Computed values

r2SCAN meta-GGA gives Ag2HgSnS2Se2 (space group C2) a mean distance from Se to its 4 nearest neighbours of 2.646 Å. r2SCAN meta-GGA gives InAlP2 (space group P3m1) (-0.75% uniaxial strain along [0001]) a volume of 22.9 Å³/atom.